{"formula": "Cd3Zn8", "sg": "C2/m", "xc": "DFT-PBEsol", "Cd-site bond length averaged over the 12 nearest neighbours [Å]": 2.896}
{"formula": "Ti5Cd2", "sg": "C2/m", "xc": "DFT (r2SCAN)", "Cd-site bond length averaged over the 12 nearest neighbours [Å]": 2.947}